Simulation summary

DFT (PBEsol) gives the (11-20) surface of YScCSe (P63mc) (9.0 Å film) a valence band maximum below the vacuum level of 3.89 eV.

DFT (PBEsol) gives a monoclinic Rb₂MgZn₂Se₄(010) slab (C2/m) (8.0 Å thick) a valence band maximum below the vacuum level of 4.36 eV.

DFT (PBEsol) gives a fluorine atom occupying an oxygen lattice site in a sheet of NiO₂ (1 in every 24 substituted) a valence band maximum below the vacuum level of 7.11 eV.

HSE06 hybrid DFT gives the (001) surface of CdZrF6 (Fm-3m) (12.7 Å film) a valence band maximum below the vacuum level of 11.10 eV.

HISS gives a tetragonal Cd₅SSe₄(100) slab (I4̄m2) (4.3 Å thick) a valence band maximum below the vacuum level of 6.59 eV.

DFT (PBEsol) predicts that an orthorhombic Rb₂Au₂SeTe(010) slab (Amm2) (10.5 Å thick) (remark: doubtful: the cells may differ in a second way, such as a distortion that only some of them made, so their differences needn't come from the stated change) has a valence band maximum below the vacuum level of 4.28 eV.

DFT (PBEsol) predicts that a (311) film of Li₂O (about 14 Å thick, with sodium in place of the outermost lithium) has a valence band maximum below the vacuum level of 2.87 eV.

r2SCAN meta-GGA gives a monoclinic KAuCl₂(100) slab (C2/m) (12.2 Å thick) a valence band maximum below the vacuum level of 6.53 eV.

r2SCAN meta-GGA predicts that an orthorhombic Ag₂GeS₂Se(110) slab (Cmc2₁) (18.0 Å thick) has a valence band maximum below the vacuum level of 5.84 eV.

HSE06 hybrid DFT gives a monoclinic Be₂ZnSe₃(010) slab (Cc) (16.9 Å thick) a valence band maximum below the vacuum level of 6.38 eV.

r2SCAN meta-GGA predicts that a monoclinic MgPb₄Se₅(010) slab (C2/m) (8.4 Å thick) has a valence band maximum below the vacuum level of 4.96 eV.

DFT-LDA gives the (010) surface of SrZn2F6 (C2/m) (6.0 Å film) a valence band maximum below the vacuum level of 7.41 eV.